Simulation summary

a bilayer of ZrSSe (S-Zr-Se from the bottom) on ZrS2 in AbC AbC stacking, sites lettered from the bottom, anions in capitals, strained to a common lattice
functional: optB86b-vdW
remark: not checked against measurements; sensitive to the choice of valence shells
interlayer spacing between the facing atomic planes: 2.922 Å